Crystal  Symmetry  System  measured  Method  Remark  Result
InCl$_{2}$Br  C2/m, monoclinic  applied [010]–[001] shear of +4.5%  -  PET-OMat-S+D3(BJ) (machine-learned potential)  -  frequency of the lowest Γ-point optical mode (negative values denote imaginary frequencies) 52.87 cm^-1
TiAuZnGa  Pmmm  -  -  GGA-PBEsol  -  frequency of the lowest Γ-point optical mode (negative values denote imaginary frequencies) 92.50 cm^-1; dimensionless electron–phonon coupling λ$_{el}$-ph 0.289; electronic mean free path at room temperature 7.668 nm
Zn$_{2}$La$_{4}$O  I4/mmm, tetragonal  -  -  HSE  -  frequency of the lowest Γ-point optical mode (negative values denote imaginary frequencies) 59.77 cm^-1
Hg$_{3}$BeSeTe$_{3}$  R3m, rhombohedral  -  -  r²SCAN  -  frequency of the lowest Γ-point optical mode (negative values denote imaginary frequencies) 15.73 cm^-1
PbSe$_{2}$  I4/mcm, tetragonal  +1.5% strain along [100], no Poisson relaxation  -  optB88-vdW  -  frequency of the lowest Γ-point optical mode (negative values denote imaginary frequencies) -26.06 cm^-1
Y2CoPtB  P4/mmm  +3% biaxial strain in the (110) plane  -  MACE-MPA-0 (machine-learned potential)  -  frequency of the lowest Γ-point optical mode (negative values denote imaginary frequencies) -44.62 cm^-1
GaInAuCa  C2/m, monoclinic  under 1.5 GPa pressure  -  GGA-PBEsol  -  frequency of the lowest Γ-point optical mode (negative values denote imaginary frequencies) 65.88 cm^-1
InHg$_{2}$AgS$_{4}$  I-42m, tetragonal  +3% strain along [001], no Poisson relaxation  -  DFT-LDA  -  frequency of the lowest Γ-point optical mode (negative values denote imaginary frequencies) 28.38 cm^-1
Mo1 S1 Se3 V1  P3m1, No. 156  constrained to the NbMoSSe3 lattice  -  rVV10  -  frequency of the lowest Γ-point optical mode (negative values denote imaginary frequencies) 20.66 cm^-1
ZnPt$_{2}$Rh  Cmmm, orthorhombic  (001) biaxial strain, ε$_{∥}$ = -4.5%, ε$_{⊥}$ = 0  -  PET-OMat-S (machine-learned potential)  -  frequency of the lowest Γ-point optical mode (negative values denote imaginary frequencies) 69.27 cm^-1
Zn$_{2}$Ca$_{3}$Na  P4mm, tetragonal  fixed SrCa$_{3}$Zn$_{2}$ cell  -  GGA-PBEsol  -  frequency of the lowest Γ-point optical mode (negative values denote imaginary frequencies) 44.32 cm^-1
V$_{3}$Se$_{2}$  I4/mmm, tetragonal  -  -  rVV10  -  frequency of the lowest Γ-point optical mode (negative values denote imaginary frequencies) 63.59 cm^-1
C  Fd-3m  -1.2% uniaxial strain along [111]  unstrained C (diamond, Fd-3m): electronic permittivity 5.66, refractive index 2.42 (at 514.5 nm); unstrained C (graphite, P63/mmc): size of the birefringence 0.5 (single crystal)  r²SCAN  -  frequency of the lowest Γ-point optical mode (negative values denote imaginary frequencies) 1327 cm^-1; one-third of the trace of the high-frequency dielectric tensor 5.764; mean long-wavelength refractive index 2.401; double refraction (n$_{e}$ − n$_{o}$) -0.030
Ag$_{2}$Au$_{4}$YLa$_{5}$  I4mm, tetragonal  -  -  r²SCAN  -  frequency of the lowest Γ-point optical mode (negative values denote imaginary frequencies) 13.53 cm^-1
Cd$_{4}$RbP$_{2}$As  R-3m, rhombohedral  (0001) in-plane biaxial strain of +1%  -  MACE-MPA-0 (machine-learned potential)  -  frequency of the lowest Γ-point optical mode (negative values denote imaginary frequencies) 36.77 cm^-1
NiCdC$_{2}$O$_{6}$  R-3, rhombohedral  (0001) in-plane biaxial strain of +1%  -  GGA-PBEsol  -  frequency of the lowest Γ-point optical mode (negative values denote imaginary frequencies) 137.3 cm^-1
GaAlNa$_{2}$S$_{4}$  I-4, tetragonal  -  -  GGA-PBEsol  -  frequency of the lowest Γ-point optical mode (negative values denote imaginary frequencies) 87.71 cm^-1; one-third of the trace of the high-frequency dielectric tensor 4.447; mean long-wavelength refractive index 2.109; double refraction (n$_{e}$ − n$_{o}$) -0.003
BiGaO$_{4}$  Cmmm, orthorhombic  -  -  HISS  doubtful  frequency of the lowest Γ-point optical mode (negative values denote imaginary frequencies) 135.8 cm^-1
YZrSn  P4/nmm  -  -  GGA-PBEsol  -  frequency of the lowest Γ-point optical mode (negative values denote imaginary frequencies) 78.45 cm^-1
LiPd$_{2}$Pt  P4/mmm, tetragonal  -  -  HSEsol  -  frequency of the lowest Γ-point optical mode (negative values denote imaginary frequencies) 133.0 cm^-1
NaTlCdSe2  C2/m  on the lattice of NaTlCdTe2  -  r²SCAN  -  frequency of the lowest Γ-point optical mode (negative values denote imaginary frequencies) 23.17 cm^-1
Al$_{3}$Ru$_{4}$W  I4/mmm, tetragonal  uniaxially strained by -2.25% along [100]  -  GGA-PBEsol  -  frequency of the lowest Γ-point optical mode (negative values denote imaginary frequencies) 130.7 cm^-1
MoBiN$_{3}$  Cmcm, orthorhombic  (001) biaxial strain, ε$_{∥}$ = -3%, ε$_{⊥}$ = 0  -  PET-OMat-S (machine-learned potential)  -  frequency of the lowest Γ-point optical mode (negative values denote imaginary frequencies) 72.17 cm^-1
Pt2Ni2CuRu3  Fmmm  +2% biaxial strain in the (001) plane, other dimensions held  -  r²SCAN  -  frequency of the lowest Γ-point optical mode (negative values denote imaginary frequencies) 49.11 cm^-1
TcBa$_{2}$H$_{7}$  Cm, monoclinic  applied [001]–[010] shear of +4.5%  -  PET-OMat-S+D3(BJ) (machine-learned potential)  -  frequency of the lowest Γ-point optical mode (negative values denote imaginary frequencies) 60.67 cm^-1
Y2N  R-3m  -  -  MACE-MPA-0 (machine-learned potential)  -  frequency of the lowest Γ-point optical mode (negative values denote imaginary frequencies) 114.4 cm^-1
CsAg2Br3  Immm  -  -  SevenNet-0+D3(BJ) (machine-learned potential)  -  frequency of the lowest Γ-point optical mode (negative values denote imaginary frequencies) 27.22 cm^-1
ZnCd$_{4}$SeTe$_{4}$  I-4m2, tetragonal  -  -  HSE  -  frequency of the lowest Γ-point optical mode (negative values denote imaginary frequencies) 31.71 cm^-1
post-perovskite SnCaO$_{3}$  -  uniaxially strained by -2% along [100]  -  r2SCAN+D3(BJ)-ATM  -  frequency of the lowest Γ-point optical mode (negative values denote imaginary frequencies) 92.27 cm^-1; one-third of the trace of the high-frequency dielectric tensor 3.878; mean long-wavelength refractive index 1.969
LaSeF  P63mc  -  -  SevenNet-0 (machine-learned potential)  -  frequency of the lowest Γ-point optical mode (negative values denote imaginary frequencies) 41.61 cm^-1
WNbS$_{3}$Se  P3m1, trigonal  -  -  r2SCAN+D3(BJ)  -  frequency of the lowest Γ-point optical mode (negative values denote imaginary frequencies) 25.49 cm^-1
Ag3NbS3Se  R3m  -  -  PET-OMat-S (machine-learned potential)  -  frequency of the lowest Γ-point optical mode (negative values denote imaginary frequencies) 45.63 cm^-1; κ$_{l}$,avg (300 K) 2.097 W/mK; in-plane (⊥ c) lattice thermal conductivity at room temperature 2.002 W/mK; c-axis lattice thermal conductivity at room temperature 2.287 W/mK; mean κ$_{lat}$ of the monoisotopic crystal at room temperature 2.104 W/mK